First-principles data

Rb2Pb2Se3 (P21/c, no. 14) | DD-RSH-CAM with spin-orbit coupling | calculated excess of the least direct gap over the band gap by DD-RSH-CAM: 0.35 eV
Ca3PdP2 (Pnma, no. 62) | DD-RSH-CAM with spin-orbit coupling | calculated excess of the least direct gap over the band gap by DD-RSH-CAM: 0.05 eV
monazite-type lanthanum arsenate (P21/c, no. 14) | DD-RSH-CAM with spin-orbit coupling | calculated excess of the least direct gap over the band gap by DD-RSH-CAM: 0.11 eV
ZnBeTe2 (P-4m2) | DD-RSH-CAM with spin-orbit coupling | calculated excess of the least direct gap over the band gap by DD-RSH-CAM: 0.14 eV